Computed values

Li12BiSb3 in Imm2 by r2SCAN -> energy of mixing ΔE_mix (reference states: Li3Bi and Li3Sb, both in space group P63/mmc) 0.817 meV/atom